* melt-quenched amorphous Si18.3K9.5P8.8O63.4: r2SCAN with HSE06's shift (remark: a learned potential made the glass) computed Tauc gap 6.64 eV, refractive index at 633 nm 1.460
* melt-quenched amorphous Zr13.7Si9.7Hf8.3Ti1.7O66.7: r2SCAN with HSE06's shift (remark: a learned potential made the glass) computed Tauc gap 5.07 eV, refractive index at 633 nm 1.966
* amorphous Si62Mg29B9 oxide: r2SCAN with HSE06's shift (remark: a learned potential made the glass) computed Tauc gap 6.54 eV, refractive index at 633 nm 1.548
* melt-quenched amorphous germanium-tellurium-sulfur (8 at.% Ge, 42 at.% Te and 50 at.% S): r2SCAN with HSE06's shift (remark: a learned potential made the glass; this method failed a lab check: Tauc gap, between like materials) computed Tauc gap 0.797 eV